Calculated properties

Compound	Case	Theory	Remark	Result
interstitially incorporated Ru in amorphous La₂Si₂O₇	total charge +4, E_F halfway between the band edges, sample mean over cells with the metal at each cell's lowest-energy site	HSE06 on r²SCAN geometries	not checked against measurements; a learned potential made the glass	solution energy relative to a free Ru atom -1.01 eV
Si₂₂C₂₂O₃₃H₆₆ model of organosilicate glass (SiCOH) with a methyl-to-silicon ratio of 1	one Xe atom, lowest-energy site in one cell, centered 2.66 Å from the nearest atom of the pristine glass, shortest contact Xe–H 2.84 Å	rev-vdW-DF2 on r²SCAN+rVV10 geometries	not checked against measurements; the glass is a bond-switching model	solution energy (relative to the free gas, negative if bound) -0.08 eV